First-principles data

Formula & Symmetry & Theory & Result \\
\hline
BaZn$_{2}$Si$_{2}$ & I4/mmm, #139 & GGA-PBEsol & near-Fermi-level density of states (DOS, window half-width ≈ 0.2 eV) 0.185 states/eV per atom; polycrystalline shear modulus in the Voigt-Reuss-Hill approximation 52.21 GPa; Hill Young's modulus E$_{H}$ 125.8 GPa; stiffness matrix element C11 128.1 GPa; stiffness matrix element C12 34.60 GPa; stiffness matrix element C13 47.19 GPa \\
RuAl$_{6}$ & R$\bar{3}$, #148 & GGA-PBE & near-Fermi-level density of states (DOS, window half-width ≈ 0.2 eV) 0.263 states/eV per atom \\